We ran BEEF-vdW on the (100) surface of TiVO4 (Pmma) (7.6 Å film) (remark: doubtful: it includes the strain energy of another functional's geometry) and found that its surface energy γ is 0.5 J/m^2.

When the B1 Mo4 Si1 (101) surface (P4/mcc) (5.5 Å thick) is calculated with DFT (PBEsol), the surface energy γ is 2.9 J/m^2.

We ran r²SCAN+D3(BJ)-ATM+SOC on the Al2 P1 Sb1 (11-20) surface (R3m) (6.2 Å thick) (remark: doubtful: it includes the strain energy of another functional's geometry) and found that its surface energy γ is 0.8 J/m^2.

We ran r2SCAN meta-GGA on the (100) surface of CoPd2 (C2/m) (14.5 Å film) and found that its surface energy γ is 1.8 J/m^2.